Simulation summary

crystal & space group & method & result \\
\hline
Ba4SrCa3 & Pmn21 & r2SCAN & electrons per atom (filled shells, Ba 5p) 6.0; band centre from the Fermi level (filled shells, Ba 5p) -14.55 eV \\
K3Mg2NiF9 & P-3m1 & r2SCAN+U & largest spin moment within a sphere 1.76 μB \\
PtZnAl & Cmcm & r2SCAN & calculated band gap 0.0 eV \\
KZn2Ge2 & I4/mmm & r2SCAN & field gradient Vzz (K) 0.77 ×10²¹ V/m²; field gradient's asymmetry (K) 0.00; quadrupole coupling size (K) 1.13 MHz; highest NQR line (K) 0.565 MHz; field gradient Vzz (Zn) -2.23 ×10²¹ V/m²; field gradient's asymmetry (Zn) 0.00 \\
MnCu8Zn6 & R-3 & r2SCAN & resistivity times mean free path along worst axis 13.3 ×10⁻¹⁶ Ω m²; spin polarisation of current 15 % \\
Zr6PtC4 & Cmcm & r2SCAN & unscreened plasma energy of free electrons 2.88 eV; least unscreened plasma energy over polarisations 1.66 eV; lowest plasmon 16.10 eV; sunlight absorbed by an opaque piece 48 %; daylight through a 10 nm film 35 %; width of hyperbolic range 0.00 eV \\
CsK(BH4)2 & R-3m & r2SCAN & distance to the next valence band 0.09 eV \\
NbCo4Cu & F-43m & r2SCAN & interband ε2 (0.5 eV) 84; interband ε2 (0.75 eV) 57; interband ε2 (1 eV) 47; interband ε2 (1.25 eV) 48; interband ε2 (1.5 eV) 36; interband ε2 (2 eV) 27 \\